{"compound": "one N atom on free-standing monolayer h-BN with a six-atom pore (one ring) whose 6 edge atoms are each terminated by one H", "system": "at the top of the permeation barrier", "method": "rev-vdW-DF2 on r2SCAN+rVV10 geometries", "remark": "changing places with one of the sheet's atoms may be far easier", "net spin moment [μB]": 3}
{"compound": "regular As-As bond with 2 added H atoms near the Al2O3/As-terminated GaAs(001) interface", "system": "1.0 Å deep in GaAs, interface 1, top As-terminated GaAs(001)/Al2O3 interface", "method": "HSE06", "remark": "one site in one model", "integrated spin density in charge state +1 [μB]": 1, "maximum Hirshfeld spin moment on a single atom (As), charge state +1 [μB]": 0.71}
{"compound": "O vacancy with added H near the interface of SiO2 on the polar faces of 4H-SiC (model 3)", "system": "d = 0.8 Å into a-SiO2 from interface 1, 4H-SiC(0001) Si face / a-SiO2", "method": "HSE06", "remark": "one site in one model; its depth differs with its charge", "integrated spin density in charge state 0 [μB]": 1, "closest-neighbor bond length of the H atom, to Si, charge state 0 [Å]": 1.460, "IAO charge on the hydrogen atom (q = 0) [e]": -0.17, "maximum Hirshfeld spin moment on a single atom (Si), charge state 0 [μB]": 0.54}
{"compound": "O vacancy with 2 N in place of 2 O beside it near the interface of amorphous Al2O3 on β-Ga2O3(-201)", "system": "1.1 Å into β-Ga2O3 from interface 1", "method": "HSE06", "remark": "one site in one model; the defect moves or rebonds away from this site; a broken-symmetry spin state", "integrated spin density in charge state +2 [μB]": 0.00, "maximum Hirshfeld spin moment on a single atom (N), charge state +2 [μB]": 0.77}
{"compound": "one B atom on isolated single-layer h-BN with a tetravacancy of one N and its three neighbours, functionalized with 6 H atoms, one on each rim atom", "system": "in the landing configuration", "method": "rev-vdW-DF2 on r2SCAN+rVV10 geometries", "remark": "bonds of the sheet break open", "net spin moment [μB]": 1}
{"compound": "a regular Ge-Ge bond with added 2 F near the interface of GeO2 on Ge(001)", "system": "1.1 Å into the Ge from interface 1", "method": "HSE06", "remark": "one site in one model", "integrated spin density in charge state +1 [μB]": 1, "maximum Hirshfeld spin moment on a single atom (Ge), charge state +1 [μB]": 0.44}
{"compound": "single O2 molecule on suspended 1H-MoS2 monolayer with two V_S, upper and lower face, at the nearest possible sites", "system": "split apart and chemisorbed", "method": "r2SCAN+rVV10", "remark": "one such state, which may not be the lowest", "net spin moment [μB]": 0.00}
{"compound": "V_O–H complex near the interface of Al2O3 with As-terminated In0.5Ga0.5As(001)", "system": "5.2 Å inside the amorphous Al2O3 layer from interface 1, the top As-terminated (001) In0.5Ga0.5As face", "method": "HSE06", "remark": "one site in one model", "integrated spin density in charge state +1 [μB]": 0.00, "closest-neighbor bond length of the H atom, to Al, charge state +1 [Å]": 1.698, "IAO charge on the hydrogen atom (q = +1) [e]": -0.26}